| crystal | symmetry | case | theory | remark | result |
|---|---|---|---|---|---|
| individual silver atom adsorbed on the (111) surface of copper under an equibiaxial compressive strain of 3% | - | - | r²SCAN+rVV10 | - | distance to the closest Cu atom at the energetically most favorable site 2.54 Å; height above the topmost atom of the clean surface at the most stable adsorption site 2.06 Å; Bader charge at the preferred adsorption site 0.07 e; abs(ms) of the adatom from Hirshfeld partitioning, lowest-energy adsorption site 0.00 μB; E(hcp) − E(fcc) 0.006 eV |
| monoclinic zirconium dioxide | - | complex formed by a La dopant on a Zr site and a La dopant on a Zr site, charge -1, spin 1/2, about C1 symmetry, nucleus: O with 3 Zr at 2.05 to 2.18 Å, 2.84 Å from the atom with the most spin | HSE06 | this charge is never the stable one | ¹⁷O A-tensor eigenvalue of smallest magnitude -0.86 MHz; ¹⁷O principal hyperfine coupling constant (middle by magnitude) -1.04 MHz; oxygen-17 hyperfine interaction tensor eigenvalue farthest from zero -15.8 MHz; core contribution to the ¹⁷O Fermi contact term 4.02 MHz |
| indium zinc oxide (amorphous, 5 In per 1 Zn) | - | O atom (bonded to 3 In; 1.64 Å from the defect) at interstitial H (charge -1; as a hydroxyl; nearest metals In at 2.6 Å, In at 2.8 Å, In at 2.8 Å, In at 2.8 Å and In at 2.8 Å) | HSE06 on r²SCAN geometries | such values missed their lab check; a learned potential made the glass; it may ionize in a larger cell; metals trap two of the electrons, and in HSE06 such forms are almost never as stable as charge +1; includes a lasting rearrangement of the glass | ¹⁷O C_Q 3.79 MHz |
| (101) surface of α-cristobalite SiO₂ with 4.9 Q³ silanols/nm² | - | band of the Mo-O stretch of O bonded to Mo (one mode per cell) at the reacting site after the step O-MoOCl3* + H2S → O-MoOCl2(SH)* + HCl (earlier: MoOCl4 binds at O-H and loses Cl as HCl), slab model with a cell area of 1.6 nm² | PBEsol | not checked against measurements; the product may have lower forms; rough, from few k-points | infrared band strength per cell, summed over the two in-plane axes 120 km/mol |
| non-crystalline In–Ga–Zn oxide with [In]:[Ga]:[Zn] = 1:3:2 | - | Ga atom (bonded to 4 O; 3.58 Å from the defect) at interstitial H (charge -1; as a hydroxyl; nearest metals Zn at 2.7 Å, Ga at 2.7 Å, Ga at 2.9 Å, In at 2.9 Å and Ga at 3.2 Å) | HSE06 on r²SCAN geometries | such values missed their lab check; a learned potential made the glass; metals trap two of the electrons, and in HSE06 such forms are almost never as stable as charge +1 | ⁷¹Ga C_Q 24.4 MHz |
| amorphous Ga-Zn oxide (Ga:Zn = 2:1) | - | Zn atom (bonded to 4 O at 1.93 to 2.05 Å), defect-free, quenched sample 4 | LAK on r²SCAN geometries | such values missed their lab check; a learned potential made the glass | ⁶⁷Zn C_Q 17.5 MHz |
| Ge(110):H (1 H per top Ge) | - | etch step (*Ge)(*GeH)2Ge(OCH3) + HF(g) → (*Ge)(*GeH)GeF(OCH3) + *GeH2 (HF breaking the Ge-Ge chain bond), lateral cell size: 1.36 nm² | r²SCAN+rVV10 | this method missed its lab check on barriers | Ea (from the adsorbed state) 2.14 eV; TS energy relative to isolated reactants 1.63 eV; Ea (reverse) 1.11 eV |
| beta-gallium(III) oxide | - | complex formed by a Be dopant on a Ga site and a Zr dopant on a Ga site, charge +1, spin 1/2, on the Ga site with 4 O at a mean 1.84 Å and the Ga site with 6 O at a mean 2.00 Å, about C1 symmetry, nucleus: Be with 4 O at 1.60 to 1.87 Å, part of the defect, 1.87 Å from the atom with the most spin | HSE06 | - | net p-electron spin within the atom's projector augmented-wave sphere -0.005 electrons |
| rock-salt magnesia | - | complex formed by a Sc dopant on a Mg site and an O vacancy, energetically preferred configuration in each charge state | r2SCAN | the pair may not be bound; the supercell may bias an open shell's anisotropy; not checked against measurements | minimum eigenvalue of the elastic dipole tensor P(q = +2), electron chemical potential at the VBM (positive for a defect that expands the host) 8.7 eV; elastic dipole P_mid (intermediate eigenvalue, positive for outward expansion of the crystal), charge +2, EF = VBM 9.3 eV; maximum principal elastic dipole, charge +2, EF − E_VBM = 0 (positive for expansion) 9.3 eV |
| Sb-site-doped InSb (F-43m) with 4.5×10²⁰ S atoms per cm³ (3.12% of that sublattice) | - | neutral dopants in a periodic supercell, lattice constants fixed at the undoped r2SCAN+rVV10 values, without SOC | TASK on r²SCAN geometries | the same calculation in HSE06 missed its lab check; the Fermi level is uncertain; the sampled k-points may miss some valleys | EF − EV 1.341 eV; energy upshift ΔE of the fundamental absorption edge 1.033 eV |
| isolated Sb adatom at the A-type step (square microfacet) of Re(0001) | - | - | transition-state theory on r²SCAN+rVV10 | this method missed its lab check on barriers | per-path rate constant for adatom hopping on the terrace at 25 °C 5.9e+10 s⁻¹ |
| Co-substituted Σ5 (210)[001] STGB (Ni site) of CsCl-type NiAl | - | solute coverage 1.36 atoms/nm² | LDA + Landauer transport | the same calculation in r2SCAN missed its lab check on pure metals' clean boundaries; the solute hardly binds there; the solute's site lies off the boundary plane; what a magnetic solute adds depends strongly on the functional; the functionals differ on the solute's moment; may not be converged; its magnetic state is unsure | spin-up channel area-specific resistance 1.68 fΩ m²; specific resistance of the spin-down channel 1.68 fΩ m² |
| indium gallium oxide (amorphous, 1 In per 5 Ga) | - | O atom (bonded to 3 In and 1 Ga; 3.36 Å from the defect) at an O vacancy (charge 0; the missing O was bonded to 1 In and 2 Ga; nearest metals In at 1.8 Å, Ga at 1.8 Å, Ga at 3.0 Å, Ga at 3.1 Å and Ga at 3.5 Å) | r2SCAN | not checked against measurements; a learned potential made the glass; with the core hole its sign may differ | O 1s binding energy shift without final-state effects, relative to the O average in the defect-free film 0.46 eV; ΔEB(O 1s, initial state) with respect to the same site in the defect-free cell -0.48 eV |
| A-type lanthana | - | complex formed by a Si dopant on a La site and a La vacancy, charge -1, spin 1/2, about C1 symmetry, nucleus: La with 7 O at 2.37 to 3.04 Å, 3.04 Å from the atom with the most spin | HSE06 | this charge is never the stable one; the isotropic part lacks core polarization | ¹³⁹La isotropic hyperfine coupling constant -0.61 MHz; lanthanum-139 axial hyperfine parameter b (with A∥ = a + 2b) 1.64 MHz |
| B interstitial within a freestanding 1T-HfS₂ monolayer | - | - | rev-vdW-DF2 | depends on the cell's size; a carrier spreads over the cell; not checked against measurements | binding energy of the free neutral atom to the sheet (positive if bound) 3.38 eV |
| cleavage of adsorbed HCHO to adsorbed CH₂ plus adsorbed O on Mo(110) precovered to 1.1 PhMe per nm² | - | periodic surface cell of 1.75 square nanometres | rev-vdW-DF2 | - | length of the breaking C-O bond in the transition state 1.90 Å; ν_imag of the transition state (magnitude, slab frozen) 487 1/cm; total net Bader charge of the adsorbed species in the TS geometry -1.30 e; ZPVE correction to the forward barrier height -0.06 eV |
| a shorted capacitor of polar (Pca21) HfO2 (001) between IrAl(110) electrodes | - | 8 cation planes thick, CsCl-type IrAl strained to fit the film, abrupt single-domain model, polarization counted from cubic fluorite, polarized from bottom to top, with one O moved from the film's outermost layer into the electrode at the top interface, one per 79 Å², neutral cell, planes counted from the interface that the polarization points away from | r²SCAN+rVV10 | not checked against measurements | mean QTAIM charge of the cations in cation plane 7 2.65 e; mean QTAIM charge of the cations in cation plane 8 2.38 e |
| β-Si3N4(0001) with 6.0 OH and 6.0 NH per nm² | - | band of the antisymmetric Hf-N stretch of N bonded to two C and Hf (mixed with the rock of CH3 bonded to N; symmetric N-C stretch of CH3 bonded to N; 2 modes per cell) at the reacting site after the step O-H* + Hf(NMe2)4 → O-Hf(NMe2)3* + HNMe2, 1.5 nm² cell | PBEsol | the product may have lower forms | mean length of the bonds involved in the stretch 2.009 Å |
| excess Tl atom in non-crystalline Al₂O₃ | - | charge +1, Fermi level at the gap centre, ⟨lowest-energy site⟩ averaged over the simulation cells | PBEsol on r²SCAN geometries | not checked against measurements; a learned potential made the glass; the glass settled further in some cells | insertion energy relative to bulk Tl 0.77 eV; solution energy relative to a free Tl atom -1.62 eV |
| wurtzite GaN | P63mc | Mn on Ga's site next to Zn on Ga's site, charge 0, spin 3/2, about Cs symmetry, nucleus: Ga with 4 N at 1.94 to 1.98 Å, 3.18 Å from the atom with the most spin, mean of 2 alike | DD-PBE0 on HSE06 geometries | the isotropic part lacks core polarization | ⁶⁹Ga isotropic hyperfine coupling 12.2 MHz; b(⁶⁹Ga) (axial hf term, A∥ = a + 2b) 0.78 MHz |
| amorphous In-Ga oxide (In:Ga = 1:1) | - | O atom (bonded to 1 In and 2 Ga; 3.53 Å from the defect) at an O vacancy (charge +2; the missing O was bonded to 2 In and 2 Ga; nearest metals Ga at 2.0 Å, Ga at 2.1 Å, In at 2.4 Å, In at 2.5 Å and Ga at 3.2 Å) | LAK on r²SCAN geometries | such values missed their lab check; a learned potential made the glass | ¹⁷O C_Q 2.72 MHz |
| clean W(110) | - | C atom (in C4H10AlO; bonded to H, O and 2 C) of the adsorbed product of the step AlMe2(OiPr) → AlMe(OiPr)* + Me*, 0.88 nm⁻² coverage | r²SCAN ΔSCF on r²SCAN+rVV10 geometries | not checked against measurements; the product may have lower forms | core-level C 1s binding-energy shift (relative to C bonded to H, O and 2 C in gaseous AlMe2(OiPr), after adding the adsorbate-free surface's work function) -0.68 eV; initial-state part of the C 1s shift (relative to C bonded to H, O and 2 C in gaseous AlMe2(OiPr), after adding the adsorbate-free surface's work function) 1.81 eV; final-state (screening) part of the C 1s shift (relative to C bonded to H, O and 2 C in gaseous AlMe2(OiPr), after adding the adsorbate-free surface's work function) -2.49 eV |
| amorphous In-Zn oxide (In:Zn = 1:2) | - | O atom (bonded to 2 In and 2 Zn; 2.53 Å from the defect) at interstitial H (charge +1; as a hydroxyl; nearest metals Zn at 2.3 Å, In at 2.5 Å, In at 2.6 Å, In at 2.8 Å and In at 2.9 Å) | r2SCAN | such values missed their lab check; a learned potential made the glass | ¹⁷O C_Q 2.35 MHz; asymmetry parameter η of the electric field gradient tensor 0.82 |
| the reaction Si2Cl6* → SiCl2SiCl3* + Cl* on Si-terminated NbSi2(10-12) precovered with 3.9 CH3O per nm² | - | 1.53 nm² cell | RPBE//rev-vdW-DF2 | the layer rearranges into a higher form than its reference, and a lower one may exist; it binds differently on the clean surface | ΔETS relative to the clean surface (gas-phase reference for both) 0.41 eV |
| wurtzite Al0.75Sc0.25N with Si on 6.25% of the cation sites and compensating vacancies on 2.08% of the cation sites | - | (0001) film at +2% biaxial strain, one quasi-random Al32Sc12Si3N48 cell, uniform polarization reversal through the layered hexagonal structure | LDA | not checked against measurements | activation barrier for ferroelectric switching 127.9 meV per formula unit; reaction energy of polarization switching, E_final − E_initial, without dopant rearrangement 0.0 meV per formula unit; switched charge density along c divided by two (Ps) 103.0 μC/cm2 |
| layered hexagonal (held flat) ZnO with Li on 8.33% of the cation sites and Sc on 8.33% of the cation sites | - | stress-free, one quasi-random Zn40Li4Sc4O48 cell | r2SCAN | not checked against measurements | relative energy with respect to the wurtzite phase 56.5 meV per formula unit |
| pristine (101̄0)-oriented slab of wurtzite-phase ZnO | - | Mo atom (bonded to 2 O and 2 Cl, and to O of the surface) of intact adsorbed MoO2Cl2, 0.75 nm⁻² coverage | r²SCAN ΔSCF on r²SCAN+rVV10 geometries | its lab check passed, but had no case like this; partly dissociated, with a bond stretched by over 18%; its calibration, in a metal, may not carry over; at best metastable, as a reacted form is lower; less sure, as electrons probably drifted into a level that the hole pulls down; functionals disagree widely; less sure for a transition metal in a compound | Mo 3d5/2 binding energy (referenced to the vacuum level of the adsorbate-free surface, calibrated to one measured line) 237.59 eV |
| bare monoclinic HfO2(-111) | - | Cl atom (bonded to Ta, and to Hf of the surface; one of 2 alike) of intact adsorbed TaCl5, coverage 0.76 per nm² | PBEsol ΔSCF on r²SCAN+rVV10 geometries | not checked against measurements | Cl 2p3/2 BE shift from the 5-atom average of Cl bonded to Ta in gas-phase TaCl₅ -1.98 eV |
| reaction Ni(tmeda)Cl* + AlH(CH3)2Cl* → Ni(tmeda)(CH3)Cl* + AlH(CH3)Cl* on Al-terminated Ni2Al3(10-11) | - | tmeda: tetramethylethylenediamine | optB88-vdW//rev-vdW-DF2 | this method puts whole depositions too far uphill; a bond is so stretched that an adsorbate may be little more than its pieces | reaction energy at infinite separation of the adsorbed species 0.30 eV |
| CH₃I* dissociation to CH₃* and I* on C54-phase TiSi₂(131) with mixed Si/Ti termination (indexed with a < b < c) | - | - | harmonic transition-state theory on RPBE//rev-vdW-DF2 | - | log10(kf/s⁻¹) at 200 °C 6.0; log10(kf/s⁻¹) at 300 °C 7.0; log10(kf/s⁻¹) at 400 °C 7.8; log10(k_rev/s⁻¹) at 300 °C, per site at unit coverages -4.3; log10 γ at 300 °C, γ = reaction probability per gas-surface collision -4.6 |
| H in place of one Sc atom 4.8 Å below the Sc-terminated ScSi(010) surface | - | axes c < a < b, H sits at the side of the vacancy, whose formation is included | rev-vdW-DF2 | this method missed its lab check on pure metals | substitution energy E_sub, H on Sc site, μ_H = ½ μ(H₂, gas), μ_Sc = μ(bulk Sc) 3.09 eV |
| a shorted capacitor of polar (Pca21) Hf0.5Zr0.5O2 (001) between O-ended RuO2(100) electrodes | - | 8 cation planes thick, ordered alloy, rutile RuO2 strained to fit the film, abrupt single-domain model, polarization counted from cubic fluorite, with 1 O removed for each outermost cation at its top interface, at the bottom electrode | TASK on r²SCAN+rVV10 geometries | the same calculation in r2SCAN+rVV10 missed its lab check; an electrode reconstructed; sensitive to spin; includes any change in the interface's bonding | change in electron barrier height on polarisation reversal (pointing away from the electrode minus towards it) 1.89 eV |